Task: estimate the LAK on r²SCAN geometries result for a Ga atom (bonded to 4 O; to 5 O without the defect; 2.29 Å from the defect) at an O vacancy (charge 0; the missing O was bonded to 1 In and 3 Ga; nearest metals Ga at 1.6 Å, Ga at 1.7 Å, Ga at 2.3 Å, In at 2.7 Å and Ga at 3.2 Å) in indium gallium oxide (amorphous, 1 In per 2 Ga) (remark: such values missed their lab check; a learned potential made the glass).
Answer: ⁷¹Ga C_Q 31.6 MHz